First-principles data

With DFT-LDA, we obtain for a neutral carbon vacancy (V_C) (site 1 of 5) in TiSi3TaC5 (#156) (pure-element reservoirs, 40-atom supercell) (remark: doubtful: it includes the strain energy of another functional's geometry) a formation energy E_f of 0.99 eV. With MS1, we obtain for a platinum-for-silver substitution (Pt_Ag) (6-fold site) in YAg5 (#216) (1/20 substitution) a DOS within ~0.4 eV of E_F of 0.468 states/eV per atom. With r2SCAN meta-GGA, we obtain for a neutral krypton interstitial defect (Kr_i) in Sr6N2BiSb (#225) (30 atoms per supercell) a maximum displacement of a host atom from its unrelaxed position of 0.613 Å. Calculations on Sn2Se3Te (#6) with HSE06+D3 yield a cell volume per atom of 28.1 Å³ per atom. Calculations on the (100) surface of WMoCr (P4/nmm) (6.1 Å film) with DFT (PBEsol) yield an E_vac − E_F of 4.11 eV. With DFT (PBEsol), we obtain for a zinc-for-indium substitution (Zn_In) in Mg2In3GaO8 (#166) (1/12 substitution) a total spin moment per cell of 1 Bohr magnetons and a maximum site-projected spin moment of 0.116 Bohr magnetons. Calculations on a tin-for-thallium substitution (Sn_Tl) in Cu2TlInS4 (#82) (1/4 substitution) with DFT (PBEsol) (remark: doubtful) yield a total spin moment per cell of 0.332 Bohr magnetons and a maximum site-projected spin moment of 0.053 Bohr magnetons. With r2SCAN+D3(BJ), we obtain for the (110) TaW2Mo4 surface (#107) (11.1 Å thick film) an E_vac − E_F of 4.59 eV. With revTPSS, we obtain for the (001) Ba2HfO4 surface (#139) (6.7 Å thick film) an electron affinity χ of 0.85 eV. Calculations on a zirconium-for-scandium substitution (Zr_Sc) in CaMgScIn (#216) (1/8 substitution) with DFT (PBEsol) yield a substitutional energy of 0.74 eV. With HSE06 hybrid DFT, we obtain for Pd4AuIn (#12) a DOS within ~0.2 eV of E_F of 0.294 states/eV per atom. With HSEsol, we obtain for AuGaSe2 (P42/m) a computed direct gap E_g,dir of 3.759 eV. Calculations on a neutral Sr vacancy in Sr2AuCu3Sn4 (P-4m2) (30-atom cell) with optB88-vdW yield a DOS within ~0.4 eV of E_F of 0.439 states/eV per atom. With N12, we obtain for the (100) surface of HfTiSi4 (Pmma) (9.0 Å film) a DOS within ~0.2 eV of E_F of 0.379 states/eV per atom. With HSE12s, we obtain for the (11-20) Sr2RhZn surface (#160) (4.3 Å thick film) (remark: doubtful) a DOS within ~0.2 eV of E_F of 0.651 states/eV per atom. With HSE06 hybrid DFT, we obtain for a germanium-for-sulfur substitution (Ge_S) (site 1 of 3) in 6H-ZnS (#186) (1/24 substitution) a computed energy gap between occupied and unoccupied states of 0.000 eV. Calculations on a gadolinium-for-molybdenum substitution (Gd_Mo) in 2H-MoS2 (#194) (1/8 substitution) with LDA+U (remark: doubtful) yield a total spin moment per cell of 9.048 Bohr magnetons and a maximum site-projected spin moment of 6.977 Bohr magnetons. Calculations on the (110) surface of Rb4HfTe4 (I-42m) (5.2 Å film) with DFT (PBEsol) yield an electron affinity χ of 1.97 eV. Calculations on NbCu2 (#191) with r2SCAN+SOC yield a cell volume per atom of 13.5 Å³ per atom. Calculations on the (110) MgPd2Cu surface (#225) (4.3 Å thick film) with HSE06 hybrid DFT (remark: doubtful: it includes the strain energy of another functional's geometry) yield a surface formation energy of 1.31 J/m². Calculations on TaMo2W6 (#44) with DFT (PBEsol) yield a cell volume per atom of 15.8 Å³ per atom. Calculations on a tin-for-arsenic substitution (Sn_As) (site 2 of 3) in SrPt4As6 (#15) (1/24 substitution) with HSE06 hybrid DFT (remark: doubtful: it includes the strain energy of another functional's geometry) yield a substitutional energy of 1.40 eV. Calculations on a neutral helium interstitial defect (He_i) in Ta3Bi2S6 (#193) (44 atoms per supercell) with r2SCAN meta-GGA yield a maximum displacement of a host atom from its unrelaxed position of 0.047 Å. With HSE06 hybrid DFT, we obtain for the (010) CaAs2 surface (#11) (9.4 Å thick film) a computed E_gap of 0.00 eV. With N12-SX, we obtain for the (100) PoGa2Se4 surface (#87) (11.3 Å thick film) a computed direct gap E_g,dir of 2.040 eV. Calculations on a neutral copper-on-rhodium antisite defect (Cu_Rh) in Rh4Cu5 (#139) (27 atoms per supercell) with HSE03 yield a DOS within ~0.4 eV of E_F of 0.729 states/eV per atom. Calculations on a neutral arsenic vacancy (V_As) (site 7 of 7) in Ga3Al5PAs7 (#6) (32 atoms per supercell) with SCAN+rVV10 (remark: doubtful) yield a total spin moment per cell of 0.986 Bohr magnetons. Calculations on a neutral nickel vacancy (V_Ni) in AgCuNiSn (#166) (32 atoms per supercell) with v2-sregTM yield a DOS within ~0.4 eV of E_F of 0.408 states/eV per atom. With HISS+SOC, we obtain for CdHg2S3 (#9) a computed direct gap E_g,dir of 1.341 eV. With r2SCAN meta-GGA, we obtain for a neutral chromium vacancy (V_Cr) in CrSnO2 (#166) (pure-element reservoirs, 28-atom supercell) a formation energy E_f of 5.14 eV. With DFT (PBEsol), we obtain for InLaGa (#189) a DOS within ~0.4 eV of E_F of 0.594 states/eV per atom. With PBEsol+DMFT, we obtain for YNbSi (#139) a maximum dynamically screened moment of a d shell in the paramagnetic state of 0.138 Bohr magnetons, a max. d-shell μ_inst of 1.731 Bohr magnetons and a quasi-particle mass in units of the bare band mass of 1.041.